DFT results

HSE06 hybrid DFT run on monoclinic hafnium oxide, N_O-Ti_Hf (remark: the host may rearrange around N_O–Ti_Hf(+5); N_O(+5) may not be converged) finished: binding energy of the complex (N_O^••••• + Ti_Hf^× → (N_O–Ti_Hf)^•••••, positive = bound) = 1.03 eV